Simulation summary

ωB97M-V//r2SCAN+rVV10 gives the reaction Hf(NEtMe)4 → Hf(NEtMe)3* + NEtMe* (Hf(NEtMe)4 = tetrakis(ethylmethylamido)hafnium) on amorphous HfO2 with 6.7 OH per nm² (1.19 nm² cell) (remark: r2SCAN+rVV10 missed its lab check on barriers; crowded by its periodic images; includes a rearrangement of the surface; one patch of a glass that a learned potential made) a transition-state energy relative to the adsorbed state of 1.25 eV.